When CoMo [P4/mmm, tetragonal] (lattice fixed to that of MoIr) is calculated with HSE12s, the total magnetic moment per atom is 0.97 μ_B/atom.